Within rev-vdW-DF2//r2SCAN+rVV10, the removal of one surface atom as Mo(g) on Cl/Mo(110) with 1.2 Cl atoms nm⁻² adsorbed on the originally clean surface (0.84 nm² cell) (remark: not checked against measurements; an upper bound) is found to have an E_rem, lowest value among the sites found, any ligands sourced from the surface of 7.94 eV.
Within r2SCAN+rVV10 on rescaled PBEsol geometries, the B step (close-packed, with a triangular microfacet) on the (111) surface of NiSi2 (fluorite structure, unreconstructed, terrace ending in a whole Si-Ni-Si layer, one layer high, from the vicinal (331) surface with terraces 7.7 Å wide, lowest-energy edge termination in PBEsol at midway chemical potentials, whose least coordinated atom is Ni with 6 neighbours, stoichiometric) (remark: such dipoles came out smaller than the few measured ones) is found to have a dipole moment per step-edge period μ_step (positive for a work function decrease) of -0.125 D.
Within r2SCAN+rVV10, the reaction Ti-O + H2O → Ti-OH + H-O of one molecule with one Ti-O bond in amorphous TiSi2O6 (lowest found in a search over such bonds) (remark: this method missed its lab check on reaction energies; a learned potential made the glass; the search is unsure in glasses with a metal) is found to have a reaction energy ΔE referenced to the isolated molecule and the bare glass, negative if favorable of -1.66 eV.
a (20-25) twin in TaN (WC prototype) was studied in r²SCAN (remark: not checked against measurements), where its W_sep referenced to bulk-cut surfaces after relaxation equals 4.97 J/m² and its bulk W_sep on the GB planes equals 7.18 J/m².
Within LAK + Landauer transport, the Σ3 (11-1)/(-1-15)[1-10] asymmetric tilt grain boundary in rock-salt TaC (remark: the same calculation in r2SCAN missed its lab check on pure metals' clean boundaries) is found to have a resistance–area product (RA) of 2.83 fΩ m², an electron reflection coefficient R (mean), (11-1) side incidence of 76.8 %, an electron reflection coefficient R (mean), (-1-15) side incidence of 73.9 % and an area-normalized Landauer conductance of 0.2661 ×10¹⁵ S/m².
substitution of Si by P at the coherent interface formed by C54 TiSi2(001) and the O-terminated (0001) surface of α-quartz SiO2 (substituting on the most compressed Si site, one solute atom per 0.59 nm², matched at 1:1 surface cells, rotated by 0.1°, SiO2 strained by -2.9% and -3.4%, with a the shortest axis and c the longest) was studied in r²SCAN (remark: not checked against measurements; an idealized interface, with no sites tried inside the SiO2; the solute relaxes over 1 Å off that site), where its E_seg relative to a substitutional site in bulk TiSi2 (negative if bound) equals 0.85 eV.
the gas-phase dissociative ionization e⁻ + PH2(SMe) → PH2⁺ + SMe + 2 e⁻ was studied in r2SCAN-D4//ωB97X-D3(BJ) (remark: not checked against measurements), where its thermodynamic energy threshold E_thr at 0 K equals 12.74 eV.
Selenium substituting for oxygen in beta-gallia (C2/m, No. 12) (charge 0, on the O site with 3 Ga at 1.84 to 1.94 Å, atom: O with 4 Ga at 1.89 to 2.11 Å, 2.9 Å from the defect) was studied in r²SCAN, where its QTAIM atomic charge of O in the ground state equals -1.31 e and its Bader charge difference Δq of O (defective minus pristine crystal) equals 0.00 e.
An O atom (bonded to 1 Ga and 2 Zn at 1.84 to 1.99 Å) in non-crystalline In–Ga–Zn oxide with [In]:[Ga]:[Zn] = 2:1:1 (defect-free, quenched sample 6) was studied in r2SCAN with semicore states (remark: such values missed their lab check; a learned potential made the glass), where its ¹⁷O C_Q equals 3.98 MHz.
Aluminum substituting for tin in tetragonal rutile stannic oxide (in its lowest form at each charge) was studied in HSEsol (remark: not checked against measurements), where its relaxation volume in charge state +1 with the Fermi level at the valence band maximum equals -5.3 Å³ and its trace of the relaxation volume tensor for q = +1, EF at the CBM equals 3.2 Å³.
Niobium substituting for hafnium in tetragonal hafnium dioxide was studied in r2SCAN with HSE06 band edges (remark: this method missed its lab check), where its highest stable charge state equals 1 e and its minimum stable charge q_min equals -1 e.
the reaction NH3* + I* → NH2* + HI* on Si-terminated IrSi(011) (axes b < a < c) was studied in harmonic transition-state theory on rev-vdW-DF2 (remark: this method missed its lab check on barriers), where its common logarithm of the rate constant of the forward reaction in s⁻¹ per site, at 200 °C and unit coverages equals -1.2, its common logarithm of the rate constant of the forward reaction in s⁻¹ per site, at 300 °C and unit coverages equals 1.3, its common logarithm of the rate constant of the forward reaction in s⁻¹ per site, at 400 °C and unit coverages equals 3.1 and its log10(k_rev/s⁻¹) at 300 °C, per site at unit coverages equals 10.9.
The etch step (*Si)2(*SiF)Si• + NF3(g) → (*Si)2(*SiF)SiF + NF2(g) (the dangling bond taking F from NF3) on F/Si(100)-(2×1) with F-Si-Si-F dimers (1.18 nm² cell) was studied in transition-state theory on HSE06-D3(BJ)//r2SCAN+rVV10 with a ωB97M-V cluster correction (remark: r2SCAN+rVV10 missed its lab check on barriers; semilocal DFT tends to lower or remove radicals' barriers), where its log10 reaction rate (s⁻¹ per free site, from gas, 1 Torr, 25 °C) equals -2.6, its log10 reaction rate (s⁻¹ per free site, from gas, 1 Torr, 250 °C) equals -0.2, its log10 reaction rate (s⁻¹ per free site, from gas, 1 Torr, 600 °C) equals 1.3 and its log base 10 of the per-second reaction rate constant of the adsorbed species at 25 °C equals 6.3.
Within LAK on r2SCAN geometries, an In atom (bonded to 6 O at 2.07 to 2.52 Å) in non-crystalline In–Ga–Zn oxide with [In]:[Ga]:[Zn] = 1:2:1 (defect-free, quenched sample 2) (remark: such values missed their lab check, which had only other elements; a learned potential made the glass) is found to have a C_Q (e²qQ/h) of ¹¹⁵In of -208 MHz.
A C atom (bonded to H, O and 2 C) of intact adsorbed AlMe2(OiPr) on amorphous InGaZnO4 with 6.9 OH per nm² (coverage 0.86 per nm²) was studied in r2SCAN ΔSCF on r2SCAN+rVV10 geometries (remark: not checked against measurements; one small patch, and a learned potential made the glass; the surface is metastable, as it has a lower form; a bond of the surface opens), where its C 1s core-level shift (CLS) referenced to the C atom with H, O and 2 C neighbors in gas-phase Al(CH3)2(OiPr) equals -0.50 eV, its initial-state part of the C 1s shift (relative to C bonded to H, O and 2 C in gaseous AlMe2(OiPr)) equals 0.46 eV and its final-state (screening) part of the C 1s shift (relative to C bonded to H, O and 2 C in gaseous AlMe2(OiPr)) equals -0.96 eV.
a free-standing α-Al2O3(0001) slab (corundum, R-3c) with 8 cation layers (indexed on a 4.8 × 4.8 × 13.0 Å cell, in-plane lattice relaxed, with areas as cut, bare) was studied in r2SCAN+rVV10 (remark: not checked against measurements), where its lower principal in-plane strain from the bulk's lattice (positive if tensile) equals 0.86 %, its higher principal in-plane strain from the bulk's lattice (positive if tensile) equals 0.87 % and its energy gained by relaxing the in-plane lattice equals 5.7 meV per cation.
The reaction Si-O + H2O → Si-OH + H-O of one molecule with one Si-O bond in amorphous organosilica (SiCOH) with a quarter of its siloxane linkages replaced by Si-CH2-Si (represented by Si32C16O48H32) (at one 1.64 Å bond picked as typical, with the attacked Si bonded to 2 O and 2 C, and the leaving O to 2 Si at an angle of 131° to the bond, before the molecule comes) was studied in r2SCAN+rVV10 (remark: the glass is a bond-switching model), where its net Bader charge of the silicon atom under attack equals 3.03 e and its leaving O Bader charge equals -1.64 e.
Within a collision-limit estimate on CCSD(T)//PBE0-D3(BJ), the gas-phase reaction Ru(CO)3(tBu-dad) → Ru(CO)3 + tBu-dad (tBu-dad: 1,4-di-tert-butyl-1,4-diazabutadiene) (remark: not checked against measurements) is found to have a log10 of the upper-bound first-order rate constant (s⁻¹) in the high-pressure limit at 200 °C of -8.9, a log10 of the upper-bound first-order rate constant (s⁻¹) in the high-pressure limit at 300 °C of -3.7 and a log10 of the upper-bound first-order rate constant (s⁻¹) in the high-pressure limit at 400 °C of 0.0.
Within PBEsol ΔSCF on r2SCAN+rVV10 geometries, a surface O atom (bonded to Ir, and to Si of the adsorbate; 0.8 Å above the adsorbate-free surface's top heavy atom) beside reacted trisilylamine (split into H4NSi3 (on Ir and O) and 5 × H (on Ir)) on Ir(111)-(2×2) with 0.25 ML of O in fcc sites (coverage 0.98 per nm²) (remark: its lab check passed, but had no case like this; other products may be lower) is found to have a binding energy of the O 1s photoemission line (zero at the Fermi level, calibrated using one measured line) of 529.53 eV.
Within HSE, YNi2 (Fd-3m) (r2SCAN structure) is found to have a ρλ at constant λ of 19.0 ×10⁻¹⁶ Ω m².
Ru(CO) on Ru(0001) with 9.8 preadsorbed O atoms per nm² (1.02 nm² cell) was studied in RPBE//rev-vdW-DF2 (remark: the same calculation in rev-vdW-DF2 missed its lab check on clean surfaces), where its E_form using solid Ru and CH4, H2O and H2 gases as references equals 3.39 eV and its change in adsorption energy relative to the clean surface (positive = weaker binding) equals 0.87 eV.
Within ωB97X-D3(BJ), gaseous CoCl2(OH)⁻ (quartet, anion of: dichloro(hydroxo)cobalt) is found to have a Hirshfeld charge on Co of 0.27 e, a partial charge per Cl atom (Hirshfeld) of -0.45 e, a Hirshfeld charge on the OH ligand of -0.36 e, a Hirshfeld spin population ρ_spin(Co) of 2.67, a Hirshfeld spin density on each chlorine atom of 0.09 and a Hirshfeld spin population on the hydroxo ligand of 0.15.
HfO2:(Al,Ta) in the polar Pca2₁ phase, on 6.25% and 6.25% of cation sites respectively (stress-free, one quasi-random Hf28Al2Ta2O64 cell, uniform polarization reversal with oxygen crossing the cation planes, through Pbcm) was studied in HSE06 on r2SCAN+rVV10 geometries (remark: not checked against measurements), where its ΔEsw (switching barrier) equals 188.5 meV per formula unit.
Within r2SCAN+rVV10, the reaction O-Hf(NEtMe)3* + Me2NNH2 → O-Hf(NEtMe)2(NHNMe2)* + HNEtMe (co-reactant's ligand exchange; following O-H* + Hf(NEtMe)4 → O-Hf(NEtMe)3* + HNEtMe; the grafted Hf is bonded to one O and one OH of the surface) on α-cristobalite SiO2(101) terminated by 4.9 non-geminal single silanol groups per nm² (1.63 nm² cell) (remark: this method missed its lab check on barriers; a higher saddle may lie on the way; a lower path may exist) is found to have an Ea from the adsorbed state of 1.30 eV, an ETS − E(separated reactants) of 0.21 eV and a reverse reaction barrier relative to the adsorbed product state of 0.58 eV.
Oxygen substituting for fluorine in alpha-aluminum trifluoride was studied in r²SCAN, where its oxygen Bader net charge at a total defect charge of +1 equals -0.23 e, its oxygen Bader net charge at a total defect charge of 0 equals -0.89 e and its oxygen Bader net charge at a total defect charge of -1 equals -1.66 e.
C on S's site in 1T-HfS2 (P-3m1) was studied in HSE, where its shortest C–S bond length, q = +2 equals 1.85 Å, its displacement of C from the lattice site in charge state +2 equals 2.14 Å, its shortest C–S bond length, q = +1 equals 1.81 Å, its displacement of C from the lattice site in charge state +1 equals 1.49 Å, its shortest C–S bond length, q = 0 equals 1.89 Å and its displacement of C from the lattice site in charge state 0 equals 1.37 Å.
Si migration by the vacancy mechanism in Ta2N (P-31m) (on Ta's site, paired with a vacancy of Ta) was studied in optB86b-vdW on r2SCAN geometries (remark: not checked against measurements), where its binding energy of the solute–vacancy pair (positive values mean binding) equals 1.09 eV.
the gas-phase dissociation GeMeF⁺ → GeF⁺ + CH3 was studied in ωB97M-V//ωB97X-D3(BJ) (remark: not checked against measurements), where its dissociation energy (T = 0 K) equals 1.19 eV.
Within HSE, oxygen vacancy in amorphous mixed In–Ga oxide, metal ratio In:Ga = 3:1 (mean over 5 sites with 2 In + 1 Ga around the O site) (remark: a learned potential made the glass; probably too shallow; leaves out levels buried in the valence band; some of its traps are shallow in r2SCAN, and may ionise in a larger cell) is found to have an occupied KS defect level relative to the CBM, charge state 0 of -1.04 eV.
layered hexagonal (held flat) GaN with Ca on 8.33% of the cation sites and Ge on 8.33% of the cation sites (stress-free, one quasi-random Ga40Ca4Ge4N48 cell) was studied in HSE06 on r2SCAN+rVV10 geometries (remark: not checked against measurements), where its valence-band maximum relative to that of the wurtzite phase, aligned at the anions equals 0.30 eV and its LUMO level relative to the wurtzite phase's LUMO, aligned at the anions equals -0.04 eV.
Within RPBE//rev-vdW-DF2, SiO adsorbed on the Al/Rh-terminated RhAl(110) surface (remark: the same calculation in rev-vdW-DF2 missed its lab check on binding energies) is found to have an adsorption Gibbs free energy ΔG_ads(T, p) at T = 200 °C and p = 10 Pa, harmonic approximation of -0.93 eV, an adsorption Gibbs free energy ΔG_ads(T, p) at T = 300 °C and p = 10 Pa, harmonic approximation of -0.68 eV and an adsorption Gibbs free energy ΔG_ads(T, p) at T = 400 °C and p = 10 Pa, harmonic approximation of -0.43 eV.
Within r²SCAN, an In atom (bonded to 5 O; 4.00 Å from the defect) at an O vacancy holding one H (charge +1; as H on metal; the missing O was bonded to 3 Ga; nearest metals Ga at 1.8 Å, Ga at 2.0 Å, Ga at 2.1 Å, Ga at 2.8 Å and Ga at 3.4 Å) in non-crystalline In–Ga–Zn oxide with [In]:[Ga]:[Zn] = 1:4:1 (remark: not checked against measurements; a learned potential made the glass; without the cell's charged background, about 0.2 eV higher per unit of positive charge; with the core hole its sign may differ) is found to have an initial-state In 1s core-level shift (CLS) from the mean In binding energy in the defect-free film of 0.39 eV and an initial-state In 1s core-level shift (CLS) from the same atom's binding energy in the pristine structure of 0.10 eV.